First-principles data

Crystal & System & Method & net unpaired spin on all iron atoms combined [electrons] & net unpaired spin on all indium atoms combined [electrons] & net unpaired spin on all oxygen atoms combined [electrons] \\
\hline
c-In$_2$O$_3$ & substitutional iron on the indium site, +1 charge state, total spin 2, In site with 6 bonds to O averaging 2.19 Å, approximate point group C2 & PBEsol on HSE06 geometries & 3.28 & 0.05 & 0.66 \\